DFT results

revPBE run on Sr2ZrLaO6 in Fm-3m finished: density of states within about 0.2 eV of the Fermi level = 0.722 states/eV per atom